Calculated properties

formula & symmetry & system & method & remark & result \\
\hline
RuBi$_2$ & Pnnm, no. 58 & at the lattice parameters of RuSb$_2$ & GGA-PBEsol & - & incompressibility 181 GPa \\
CaMg$_3$O$_8$ & R$\bar{3}$, no. 148 & - & SevenNet-l3i5 (machine-learned potential) & without LO-TO splitting & highest Γ-point phonon frequency 946 cm-1 \\
HoNiSb & F-43m & - & GGA-PBE & - & DOS within ~0.2 eV of E$_F$ 5.766 states/eV per atom; Fermi-surface average of v$_F$ 0.275 10⁵ m/s; spin polarization ratio near the Fermi energy -97.28 %; maximum spin magnetic moment on a single atom 3.707 μ_B \\
PbFCl-type SrFCl & - & - & optB88-vdW & - & electron effective mass 0.39 m₀ \\
PdPt$_2$NiSi$_4$ & Pm, no. 6 & - & GGA-PBEsol & - & average volume per atom 14.1 Å³ per atom \\
MnSiCO & Cm, no. 8 & +1.5% biaxial (001) strain at constant perpendicular cell length & revTPSS & - & magnetic moment 0.00 Bohr magnetons per atom \\
Ba$_2$ZrSnO$_6$ & P4/mmm, no. 123 & - & GGA-PBEsol & - & heat of formation -2.85 eV per atom \\
WMoO$_6$ & - & free-standing 2D crystal, ε$_{biax}$ = +1% in plane & GGA-PBEsol & - & electron effective mass 0.55 m₀ \\
GeBi$_4$Te$_7$ & P$\bar{3}$m1, no. 164 & under 4 GPa pressure & r²SCAN+rVV10 & - & lowest zone-centre optic mode frequency (negative when imaginary) 22.12 cm-1 \\
Co$_3$Pd$_2$ & I4/mmm, no. 139 & (110)-layered antiferromagnetic order & DFT-LDA & - & magnetic moment 0.00 Bohr magnetons per atom \\
Zn$_3$SeTe$_2$ & P3m1, no. 156 & (0001) plane strained biaxially by +1% & r2SCAN meta-GGA & - & lattice constant a 4.256 Å; lattice constant c 20.65 Å; volumetric mass density 5.437 g/cm3; mean NN distance 2.567 Å; shortest Te nearest-neighbour distance 2.626 Å; longest Te–X distance (X = first-shell neighbor) 2.654 Å \\
C54 TiSi2 & Fddd & +0.75% uniaxial strain along [010] & GGA-PBE & - & DOS within ~0.2 eV of E$_F$ 0.363 states/eV per atom \\